DFT results

tetragonal CoMnLaGe₂ (No. 119) by r²SCAN → density 7.17 g/cm³, energy above competing phases 12 meV/atom, cohesive energy 4.51 eV/atom, states at Fermi level 0.17 per eV per atom
triclinic MoVKO₆ (No. 1) by r2SCAN+rVV10 → density 3.62 g/cm³, energy above competing phases 43 meV/atom, cohesive energy 5.55 eV/atom